| Compound | Space group | Case | Theory | Bader charge of Ga on the site beside 6 O [e] |
|---|---|---|---|---|
| Ga2O3 | C2/m | β-gallia-type structure, axes b < c < a, β = 104° | r²SCAN | 2.01 |